r2SCAN meta-GGA gives indium replacing gallium (InGa) (site 4 of 4) in Ga4Al2P3Sb3 (P3m1) (1/12 substitution) a lattice parameter along the a axis of 4.120 Å, a lattice constant c of 20.25 Å, an average distance from the dopant site to its 4 nearest neighbors of 2.658 Å and a relative variation of the volume per atom of 1.074 %.
PBE0 predicts that manganese replacing copper (MnCu) (site 2 of 2) in Rb2Cu2TiTe4 (C222) (1/8 substitution) (remark: doubtful) has a calculated max. energy gap near EF of 0.981 eV.
HSE06 hybrid DFT gives Hg2ZnTe3(100) (I-4m2) (11.2 Å thick film) a valence band maximum below the vacuum level of 5.35 eV.
DFT (PBEsol) gives N substituting for O (next to 3 Sc and 1 Zn) in ScZnGaO4 (R3m) (1 in 16) a net magnetic moment of the simulation cell (spin only) of 1 μ_B and a maximum spin magnetic moment on a single atom of 0.473 μ_B.